Calculated properties

Ni2In/InGaAs2(001) contact / r2SCAN meta-GGA / γ_int 0.58 J/m²
ReSi/Si(111) contact, with interfacial Ca / r2SCAN with HSE06 band edges (remark: this method failed its lab check) / electron barrier height 0.46 eV / hole barrier height 0.66 eV
PbFCl-type LaSF(001) covered by tetragonal PbTiO3(100) / r2SCAN+rVV10 / work of separation 1.05 J/m² / shortest nearest-neighbour distance across the interface 2.54 Å / interface dipole -0.19 eV
bixbyite Dy2O3(110) covered by NaCl-type TbAs(100) / r2SCAN+rVV10 / shortest nearest-neighbour distance across the interface 2.16 Å / interface dipole 1.92 eV
film of Na(110) on tetragonal zirconia-type ZrO2(001) / r2SCAN+rVV10 with HSE06 band edges / electron barrier height 0.57 eV
Pd(001) on NiSi2(111) (fluorite structure) / r2SCAN+rVV10 (remark: this method failed its lab check) / work of separation 4.04 J/m² / work of adhesion (capped at twice the metal surface energy) 4.04 J/m² / contact angle 22 degrees
InP0.5625Sb0.4375/InAs on GaSb(001) / HSE06 + spin-orbit coupling / conduction band offset (second layer relative to the first layer) -0.472 eV / valence band offset (first layer relative to the second layer) 0.222 eV / calculated bandgap of the first layer 0.513 eV / calculated bandgap of the second layer 0.263 eV
film of W(110) on CaTiO3(001) / r2SCAN+rVV10 (remark: this method failed a lab check: a work of adhesion's change between two substrates) / work of separation 1.97 J/m² / work of adhesion (capped at twice the metal surface energy) 1.97 J/m² / contact angle 120 degrees
amorphous Ta0.6Ba0.4O1.9 on GaN / r2SCAN meta-GGA (remark: a learned potential made the glass) / density ρ of the insulating film 6.289 g/cm^3 / ion-clamped dielectric constant of the insulator 3.356
Pm-3m VRh3(110) on I-42d SiO2(110) / r2SCAN+rVV10 with HSE06 band edges (remark: this method failed a lab check: a barrier's change between two metals on one substrate) / electron barrier height 3.24 eV / hole barrier height 4.59 eV
ScIr/Si(001) contact / r2SCAN meta-GGA / γ_int 0.38 J/m²
TaPt3/GaAs(110) contact / r2SCAN meta-GGA / γ_int 1.11 J/m²
YGa/Ge(001) contact / r2SCAN with HSE06 band edges (remark: this method failed its lab check) / electron barrier height 0.41 eV / hole barrier height 0.25 eV
TiGe2/3C-SiC(001) contact / r2SCAN with HSE06 band edges (remark: this method failed its lab check) / electron barrier height 0.40 eV / hole barrier height 1.82 eV
crystalline NbAlN2 deposited on a-ZrO2, with 7 O/nm² at the interface / r2SCAN meta-GGA (remark: a learned potential made the glass; this method failed its lab check) / effective workfunction Φ_eff 4.585 eV
Zr in place of Ni at the interface of NiSi(101) on Si(111), 1.95×10¹⁴ per cm² / HSE06 hybrid DFT (remark: another sort of site lies lower; a lone dopant may differ; an idealized interface; the same calculation in r2SCAN failed its lab check) / n-type Schottky barrier Φ_Bn 0.61 eV / p-type Schottky barrier height 0.55 eV
crystalline ZrN deposited on a-ZrO2 / r2SCAN meta-GGA (remark: a learned potential made the glass; this method failed its lab check) / effective workfunction Φ_eff 3.411 eV
cubic CoSi2(111) covered by hexagonal Si3N4(0001) / r2SCAN+rVV10 (remark: this method missed its lab check) / film material's bulk static relative permittivity normal to the interface 7.77 / ion-clamped dielectric constant of the film's bulk crystal perpendicular to the film plane 4.09
V/ZnS(110) contact / r2SCAN with HSE06 band edges (remark: this method failed a lab check: a barrier's change between two contacts on one III–V crystal; this method failed a lab check: a barrier's change between two nitrides or other such compounds on Si or Ge) / electron barrier height 0.89 eV / hole barrier height 2.47 eV
hexagonal TaSi2(10-10) covered by C11b TaNi2(001) / r2SCAN+rVV10 / work of separation 4.63 J/m² / shortest nearest-neighbour distance across the interface 2.10 Å / ΔΦ (film relative to the substrate) 0.71 eV
D8m W5Si3(110)/orthorhombic SrV2O6(001) interface / r2SCAN+rVV10 with HSE06 band edges (remark: this method failed a lab check: a barrier's change between two metals on one substrate) / electron barrier height 0.61 eV / hole barrier height 3.59 eV
fluorite-type RaF2(110) covered by tetragonal HgCdTe2(100) [zincblende (110)] / r2SCAN+rVV10 / work of separation 0.46 J/m² / shortest nearest-neighbour distance across the interface 2.33 Å / interface dipole 1.61 eV
Pnma BaCO3(101) on R-3 CaPdF6(01-12) / r2SCAN+rVV10 / work of separation 0.88 J/m² / shortest nearest-neighbour distance across the interface 2.30 Å / interface dipole -1.89 eV
largely disordered NiSc deposited on a-HfO2, with 2 O/nm² at the interface / r2SCAN meta-GGA (remark: a learned potential made the glass) / workfunction of the detached gate metal 3.481 eV / work of separation W_sep without relaxation 4.155 J/m²
hexagonal Pt2Si3(0001) covered by 3C-Ag(111) / r2SCAN+rVV10 / work of separation 2.12 J/m² / shortest nearest-neighbour distance across the interface 2.61 Å / ΔΦ (film relative to the substrate) 0.01 eV
BiScO3/SrSnO3 on BiScO3(001) / a dielectric-dependent hybrid + spin-orbit coupling / valence band offset (first layer relative to the second layer) 1.401 eV / calculated bandgap of the first layer 3.488 eV / calculated bandgap of the second layer 4.361 eV
β-BaCu4S3(010) covered by cubic ScAs(100) / r2SCAN+rVV10 (remark: this method failed a lab check: work of separation) / work of separation 0.81 J/m²
F as an interstitial at the interface of C49-TiSi2(131) on Si(111), 0.65×10¹⁴ per cm² / r2SCAN meta-GGA (remark: another sort of site lies lower; an idealized interface; this method failed its lab check) / ΔE_seg (bulk Si → interface) -1.29 eV / dopant energy at the interface minus that in bulk C49-TiSi2 -3.57 eV / Δφ_Bn, doped minus clean interface -0.05 eV
Ge channel with an a-GaO1.09N0.27 dielectric / r2SCAN meta-GGA (remark: a learned potential made the glass; this method failed its lab check) / density ρ of the insulating film 5.069 g/cm^3 / ion-clamped dielectric constant of the insulator 3.848
tetragonal RuIn3(101) covered by half-Heusler LiAlGe(110) / r2SCAN+rVV10 / work of separation 1.67 J/m² / shortest nearest-neighbour distance across the interface 2.43 Å / interface dipole -0.16 eV
HfSi/Ga2AsSb(001) contact / r2SCAN meta-GGA / γ_int 0.66 J/m²
Au(100)–ML SnO interface / r2SCAN+rVV10 with HSE06 band edges (remark: this method failed a lab check: a barrier's change between two contacts, against spectra) / electron barrier height 1.568 eV / hole barrier height 2.42 eV